Crystal; Space group; Method; D(EF) with spin-orbit interaction [per eV per atom]
PtAg3; #166; r2SCAN; 0.34
URhPO; #129; r2SCAN; 0.58